{"formula": "Zr3BN", "sg": "R32, No. 155", "xc": "HSE12", "density of states within about 0.2 eV of the Fermi level [states/eV per atom]": 0.430}
{"formula": "Ga3Al2N4P", "sg": "R3m, No. 160", "xc": "r²SCAN", "density of states within about 0.2 eV of the Fermi level [states/eV per atom]": 0.063}